Calculated properties

GGA-PBEsol predicts that orthorhombic NdOBr (Cmme, No. 67) has a cell parameter a of 5.607 Å, a unit-cell edge length b of 5.633 Å, a c-axis lattice parameter of 7.492 Å, a density of 6.741 g/cm^3, an average nearest-neighbour interatomic distance of 2.599 Å and a shortest O–neighbor distance in the first coordination shell of 2.311 Å.